- α-cristobalite SiO2(101) with 4.9 single silanols per nm², band of the O-H stretch of OH bonded to Si and Sn (one mode per cell) at the reacting site before the step Sn-O-H* + HfCl4 → Sn-O-HfCl3* + HCl (earlier: SnCl4 binds at O-H and loses Cl as HCl, then H2O replaces the grafted group's Cl with OH, releasing HCl (three times)), 1.6 nm² cell: PBEsol avg. bond length (stretching bonds) 0.981 Å
- hydroxylated (-111)-oriented monoclinic HfO<sub>2</sub> surface with 2.3 × 10¹⁴ terminal and 2.3 × 10¹⁴ bridging OH per cm², band of the O-H stretch of hydrogen-bonded OH bonded to two Hf (the highest in wavenumber of 3 such; one mode per cell) at the reacting site after the step O-H* + TiCl4 → O-TiCl3* + HCl, 1.3 nm² supercell: PBEsol (remark: the product may have lower forms) avg. bond length (stretching bonds) 0.991 Å